Computed values

RPBE predicts that Mo self-diffusion in bulk Mo (remark: the same calculation in r2SCAN missed its lab check) has a migration barrier of the Mo vacancy of 1.19 eV and a migration barrier of the Mo self-interstitial of 0.04 eV.
DFT-r2SCAN gives Mo self-diffusion along the coincidence interface of Mo(110) with TiN(001) (matched at 12:10 surface cells, rotated by 26.2°, TiN strained by -1.9% and -4.1%) (remark: this method missed its lab check; an idealized interface) a v_Mo migration energy, [-111] direction of 1.27 eV, a v_Mo migration energy, [1-12] direction of 1.68 eV, a diffusion barrier of the Mo self-interstitial along [-111] of 1.10 eV and a diffusion barrier of the Mo self-interstitial along [1-12] of 1.10 eV.
DFT-PBEsol predicts that Mo self-diffusion along the coincidence interface of Mo(110) with bcc Ta(110) (matched at 9:8 surface cells, rotated by 19.5°, Ta strained by 1.1% and 1.1%) (remark: the same calculation in r2SCAN missed its lab check; an idealized interface; metastable, as the host can rebuild around the defect; an atom of the conductor has entered the other material) has a v_Mo migration energy, [-111] direction of 2.63 eV and a v_Mo migration energy, [1-12] direction of 2.63 eV.